{"formula": "C2HF3⁻ + H dissociation channel of electron attachment to an isolated CH2FCF2 molecule", "case": "parent molecule: 1,1,2-trifluoroethyl radical", "xc": "CCSD(T)//ωB97X-D3(BJ)", "remark": "not checked against measurements", "thermochemical onset at 0 K [eV]": 2.46}
{"formula": "antipolar orthorhombic (Pbca) ZrO2 with Al on 6.25% of the cation sites, compensating vacancies on 1.56% of the O sites and uncompensated vacancies on 1.56% of the O sites", "case": "stress-free, one quasi-random Zr30Al2O62 cell", "xc": "r2SCAN+rVV10", "remark": "not checked against measurements", "min(a_pc, b_pc, c_pc) [Å]": 5.022, "b_pc (a_pc ≤ b_pc ≤ c_pc) [Å]": 5.068, "longest pseudocubic lattice constant [Å]": 5.221}
{"formula": "Ba-doped, O-deficient tetragonal ZrO2 (P42/nmc) with Ba on 3.12% of cation sites and compensating vacancies on 1.56% of O sites", "case": "ε_xx = ε_yy = -2% referred to the polar phase's (001) plane, this phase's own lowest-energy orientation, one SQS realization, Zr31BaO63", "xc": "DFT (r2SCAN)", "remark": "the same calculation in r2SCAN+rVV10 missed its lab check; the tetragonal cell is distorted, and is tetragonal only on average", "tr(ε^S)/3 (static, relative)": 52.2, "out-of-plane static permittivity at constant strain, with the four-fold axis perpendicular to the film": 21.0, "smallest principal value of ε_r^S (static)": 20.9, "intermediate principal low-frequency dielectric constant at constant strain, ionic plus electronic": 56.6, "largest principal static dielectric constant at fixed strain": 79.0}
{"formula": "SO2 adsorption complex on clean Ir(111)", "case": "intact molecule, surface coverage 0.98 nm^-2", "xc": "rev-vdW-DF2", "shortest S-Ir bond length between adsorbate and surface [Å]": 2.29}